First-principles data

[r²SCAN+rVV10] bare W(110) slab, surface W atom (bonded to 10 W, and to C and Co of the adsorbate; level with the adsorbate-free surface's top heavy atom) beside reacted CoCp(CO)2 (split into C6H5CoO (on W) and CO (on W)), surface coverage 0.88 nm⁻² (remark: other products may be lower): smallest bonded W–W distance = 2.67 Å, max. W-W bond distance = 3.28 Å, d(W–C_ads) = 2.25 Å, d(W–Co_ads) = 2.42 Å